Crystal	System	Method	Remark	Core-level Ru 3d5/2 binding energy (from the Fermi level, calibrated to one measured line) [eV]
bare RuAl(110)	surface Ru atom (bonded to 6 Al and 4 Ru, and to 2 C of the adsorbate; 0.2 Å above the adsorbate-free surface's top heavy atom) beside intact adsorbed CoCp2, coverage 1.00 per nm²	PBEsol ΔSCF on r2SCAN+rVV10 geometries	its lab check passed, but had no case like this; partly dissociated, with a bond stretched by over 18%; may be in another magnetic state; its calibration, in a metal, may not carry over; at best metastable, as a reacted form is lower	279.01